compound & system & method & remark & base-10 logarithm of the forward reaction rate (s⁻¹ per vacant site) for the gaseous reactant at 1 Torr and 100 °C & base-10 logarithm of the forward reaction rate (s⁻¹ per vacant site) for the gaseous reactant at 1 Torr and 200 °C & base-10 logarithm of the forward reaction rate (s⁻¹ per vacant site) for the gaseous reactant at 1 Torr and 300 °C & base-10 logarithm of the forward reaction rate (s⁻¹ per vacant site) for the gaseous reactant at 1 Torr and 400 °C & log10 of the first-order rate constant in s⁻¹ for barrier crossing from the adsorbed state at 100 °C & log10 of the first-order rate constant in s⁻¹ for barrier crossing from the adsorbed state at 200 °C \\
\hline
hydroxylated α-cristobalite SiO2(101) (single silanols, 4.9 OH/nm²) & reaction O-AlMeCl* + H2O2 → O-AlCl(OOH)* + CH4 (co-reactant's ligand exchange; following O-H* + AlMe2Cl → O-AlMeCl* + CH4; the grafted Al is bonded to one O and one OH of the surface), lateral cell size 1.63 nm² & transition-state theory on HSE06-D3(BJ)//r2SCAN+rVV10 with a CCSD(T) cluster correction & r2SCAN+rVV10 missed its lab check on barriers & -4.4 & -3.3 & -2.6 & -2.1 & -3.2 & 0.0 \\